Simulation summary

Au3 La2 Zn5 (space group Ibam, No. 72)
functional: r2SCAN
atomic volume: 20.3 Å^3/atom

Na₂Cd(SO₄)₂·2H₂O (space group P2₁/c, No. 14)
functional: HSE06
calculated direct gap E_g^dir: 6.30 eV
calculated band gap with SOC: 6.15 eV

Ge1 In1 Ni2 (space group P2₁/m, No. 11)
functional: r2SCAN
worst-axis resistivity scaling figure of merit ρ_0 × λ: 15.6 ×10⁻¹⁶ Ω m²

Fr1 La2 Li1 O4 (space group Cmcm, No. 63)
functional: r2SCAN
nearest-neighbour Li–O distance: 1.99 angstrom
nearest-neighbour La–O distance: 2.36 angstrom
nearest-neighbour Fr–O distance: 3.28 angstrom

W4Mo5Cr (space group P4/mmm)
functional: r2SCAN
modulus of rigidity: 134 GPa
Young's modulus: 349 GPa
Poisson's ratio ν: 0.30
ρ_calc: 13.7 g/cm³
bulk modulus (K): 290 GPa
universal anisotropy index (5G_V/G_R + K_V/K_R − 6): 0.17

Br5 Ca2 Li1 (space group Cmcm, No. 63)
functional: r2SCAN+rVV10
calculated band gap: 5.08 eV

Ag2ZnSiTe4 (space group I-4)
functional: r2SCAN+rVV10
m_e*: 0.15 mₑ

Ni4 Si4 Sr1 (space group P4₂/nmc, No. 137)
functional: r2SCAN
worst-axis resistivity scaling figure of merit ρ_0 × λ: 24.5 ×10⁻¹⁶ Ω m²